GGA-PBEsol predicts that CaCdAsI [Pmm2] (+3% uniaxial strain along [001]) has an energy difference ΔE with respect to the unstrained lattice of 1.105 meV atom⁻¹ and a uniaxial stress (tension positive) of 0.360 GPa.
GLLB-SC gives InGa$_{3}$Se$_{4}$ [#8] (+1.6% biaxial strain in the (100) plane) a theoretical direct band gap of 0.983 eV.
r2SCAN+rVV10 predicts that BiBr [#12] has a theoretical energy band gap of 0.83 eV.
GGA-PBE gives ZnSnF6 [Pm] (-3% biaxial strain in the (100) plane) a theoretical direct band gap of 1.919 eV.
MACE-MPA-0 (machine-learned potential) predicts that Cd$_{5}$SeTe$_{4}$ [#160] has a G$_{H}$ of 11.97 GPa, a Hill-averaged Young's modulus of 32.14 GPa, an elastic stiffness c11 of 54.18 GPa, an elastic stiffness c12 of 25.78 GPa, an elastic stiffness c13 of 21.83 GPa and an elastic stiffness c33 of 59.51 GPa.
LDA gives As$_{4}$S$_{3}$Te$_{3}$ [#160] a cell volume per atom of 23.1 Å3/atom.
GGA-PBE gives LuInAl$_{2}$As$_{4}$ [#123] a theoretical energy band gap of 0.00 eV.
r²SCAN predicts that InAlSb$_{2}$ [#156] has a cell volume per atom of 32.3 Å3/atom.